Computed values

| compound | case | theory | remark | result |
|---|---|---|---|---|
| a-InGaZnO4 (low density, 5.53 g/cc) | O atom (of a hydroxyl; neighbours Zn at 1.93 Å (which has 4 O), Ga at 1.96 Å (5 O); H at 0.981 Å; 0.98 Å from the defect) at interstitial H (charge -1; as a hydroxyl; nearest metals Ga at 2.4 Å, Zn at 2.5 Å, Zn at 2.5 Å, Zn at 2.9 Å and Ga at 3.1 Å) | LAK on r²SCAN geometries | such values missed their lab check; a learned potential made the glass; it may ionize in a larger cell; metals trap two of the electrons, and in HSE06 such forms are almost never as stable as charge +1; includes a lasting rearrangement of the glass; the sign means little, as η is near 1 | C_Q(¹⁷O) 6.16 MHz; asymmetry parameter η of the electric field gradient tensor 0.92 |
| amorphous oxide with a metal composition of In:Ga:Zn = 10:1:1 | O atom (bonded to 4 In; 3.96 Å from the defect) at an O vacancy (charge 0; the missing O was bonded to 4 In; nearest metals In at 1.7 Å, In at 2.3 Å, In at 2.6 Å, In at 2.7 Å and Ga at 3.4 Å) | LAK on r²SCAN geometries | such values missed their lab check; a learned potential made the glass; it may ionize in a larger cell; the sign means little, as η is near 1 | C_Q(¹⁷O) 2.28 MHz |
| amorphous oxide with a metal composition of In:Ga:Zn = 1:2:1 | O atom (bonded to 1 In and 3 Zn; 2.60 Å from the defect) at an O vacancy holding one H (charge +1; as H on metal; the missing O was bonded to 1 In, 2 Ga and 1 Zn; nearest metals Ga at 1.8 Å, Ga at 2.1 Å, In at 2.2 Å, Zn at 2.4 Å and Zn at 3.6 Å) | LAK on r²SCAN geometries | such values missed their lab check; a learned potential made the glass; the sign means little, as η is near 1 | C_Q(¹⁷O) -0.78 MHz |
| amorphous In-Ga-Zn oxide (In:Ga:Zn = 1:1:2) | O atom (bonded to 1 In, 1 Ga and 1 Zn; 3.95 Å from the defect) at interstitial H (charge +1; as a hydroxyl; nearest metals In at 2.5 Å, Zn at 2.5 Å, In at 2.7 Å, In at 2.7 Å and Zn at 2.7 Å) | HSE06 on r²SCAN geometries | such values missed their lab check; a learned potential made the glass | C_Q(¹⁷O) 4.97 MHz |